Calculated properties

| Formula | Space group | Method | Remark | Formation energy [eV per atom] | observed |
|---|---|---|---|---|---|
| Lu4Zr3O12 | P1 | r2SCAN | - | -3.83 | - |
| MoReS4 | Pmmn | r2SCAN+D3(BJ) | - | -0.74 | - |
| Sn3Mg2Se2Te3 | Immm | HSE06 | - | -0.61 | - |
| Ca2Cu2Ga | C2/c | vdW-DF2 | doubtful: it includes the strain energy of another functional's geometry | -0.36 | - |
| CdZnGe2As4 | I-4 | PBEsol | - | -0.08 | - |
| Ti2Zr2Se7Te | Pm | LDA | doubtful: it includes the strain energy of another functional's geometry | -1.16 | - |
| WNi12Zn3 | P4/mmm | PET-OMat-S (machine-learned potential) | - | -0.13 | - |
| K2TeSe3 | P21/c | r2SCAN+D3(BJ) | doubtful: it includes the strain energy of another functional's geometry | -0.84 | - |
| Mg2ZrIr3 | Cmmm | PBEsol | - | -0.58 | - |
| InAlGaSe3 | Cm | r2SCAN+rVV10 | doubtful: it includes the strain energy of another functional's geometry | -0.68 | - |
| FePt5Zn4 | P4/mmm | PBEsol | - | -0.49 | - |
| Fe12GaSn | P2/m | r2SCAN | - | -0.02 | - |
| LaRhGa3 | I4mm | PET-OMAD-S (machine-learned potential) | - | -0.71 | - |
| Ba2SrZn3O6 | C2 | MACE-MPA-0 (machine-learned potential) | - | -2.16 | - |
| CaGeO3 wollastonite | P-1 | AM05 | doubtful: it includes the strain energy of another functional's geometry | -2.35 | formation enthalpy = -2.6642 eV/atom (triclinic, 298 K) |
| RhAsP | P21 | r2SCAN | - | -0.65 | - |